## the reaction Mo(PhMe)2(g) + 14 HCOOH(g) → Mo(s) + 28 CO(g) + 22 H2(g)
r2SCAN+rVV10//rev-vdW-DF2 results
remark: this method missed its lab check, putting depositions too far uphill
electronic reaction energy: 37.34 eV
reaction free energy with each gas at 1 bar (200 °C): 8.19 eV
reaction free energy with each gas at 1 bar (300 °C): 3.32 eV
reaction free energy with each gas at 1 bar (400 °C): -1.59 eV

## the reaction Ru(EtCp)2(g) + 5 H2(g) → Ru(s) + 7 C2H4(g)
optB88-vdW//rev-vdW-DF2 results
remark: this method missed its lab check, putting depositions too far uphill
electronic reaction energy: 2.10 eV
reaction free energy with each gas at 1 bar (200 °C): 0.78 eV
reaction free energy with each gas at 1 bar (300 °C): 0.40 eV
reaction free energy with each gas at 1 bar (400 °C): 0.05 eV